First-principles data

## Ti3Ta2Re4Pd (P4/mmm)
r2SCAN results
shear modulus G: 109 GPa
Young's modulus E: 284 GPa

## CaRhTeO$_{6}$ (P312)
r2SCAN results
shear modulus G: 55 GPa
Young's modulus E: 142 GPa

## SnSe$_{2}$ (Pnma)
r2SCAN results
shear modulus G: 17 GPa
Young's modulus E: 42 GPa

## ordered Hf$_{1.5}$Ti$_{0.5}$Po (Pmma)
r²SCAN+D4 results
shear modulus G: 29 GPa
Young's modulus E: 71 GPa